DFT results

We ran r2SCAN on CsVIO6 (P312) and found that its valence-band separation E$_{v1}$ − E$_{v2}$ within the VBM spin channel is 1.90 eV.

When GaNpSn$_2$Br$_8$ (P2/m, No. 10) is calculated with r²SCAN+rVV10, the valence-band separation E$_{v1}$ − E$_{v2}$ within the VBM spin channel is 0.00 eV.

When RuTa2O7F (Cmmm) is calculated with r2SCAN, the valence-band separation E$_{v1}$ − E$_{v2}$ within the VBM spin channel is 0.00 eV.

We ran r²SCAN+rVV10 on PbInPuCl$_6$ (P-31c, No. 163) and found that its valence-band separation E$_{v1}$ − E$_{v2}$ within the VBM spin channel is 0.00 eV and its energy separation between the spin-up and spin-down valence-band maxima is 0.85 eV.

When NiRuF$_5$ (C2/c, No. 15) is calculated with r²SCAN+U, the valence-band separation E$_{v1}$ − E$_{v2}$ within the VBM spin channel is 0.27 eV.

We ran r²SCAN+U on Sr$_2$TiWO$_6$ (P-1, No. 2) and found that its valence-band separation E$_{v1}$ − E$_{v2}$ within the VBM spin channel is 0.02 eV.

When Ca2InMoO6 (P21/c) is calculated with r²SCAN+U, the valence-band separation E$_{v1}$ − E$_{v2}$ within the VBM spin channel is 0.00 eV.

When Cs$_2$PdIrO$_4$ (Amm2, No. 38) is calculated with r2SCAN, the valence-band separation E$_{v1}$ − E$_{v2}$ within the VBM spin channel is 0.00 eV.

When BaAuF$_4$ (I4/mcm, No. 140) is calculated with r2SCAN, the valence-band separation E$_{v1}$ − E$_{v2}$ within the VBM spin channel is 0.00 eV.

We ran r2SCAN on ZnIrNbO$_6$ (P4$_2$nm, No. 102) and found that its valence-band separation E$_{v1}$ − E$_{v2}$ within the VBM spin channel is 0.21 eV.

We ran r²SCAN+U on KBe$_2$VF$_8$ (R-3, No. 148) and found that its valence-band separation E$_{v1}$ − E$_{v2}$ within the VBM spin channel is 0.00 eV and its energy separation between the spin-up and spin-down valence-band maxima is 2.19 eV.

We ran r2SCAN on La$_4$FeOS$_6$ (Cm, No. 8) and found that its valence-band separation E$_{v1}$ − E$_{v2}$ within the VBM spin channel is 0.82 eV.

We ran r²SCAN+U on RaCe$_2$VO$_5$ (Immm, No. 71) and found that its valence-band separation E$_{v1}$ − E$_{v2}$ within the VBM spin channel is 0.02 eV.

When CaV$_2$O$_4$ (C222$_1$, No. 20) is calculated with r²SCAN+U, the valence-band separation E$_{v1}$ − E$_{v2}$ within the VBM spin channel is 0.02 eV.

We ran r²SCAN+U on Ba2CeFe2O6 (R-3m) and found that its valence-band separation E$_{v1}$ − E$_{v2}$ within the VBM spin channel is 0.04 eV.

When Ag$_2$CoBr$_4$ (I-42m, No. 121) is calculated with r²SCAN+U+rVV10, the valence-band separation E$_{v1}$ − E$_{v2}$ within the VBM spin channel is 0.01 eV.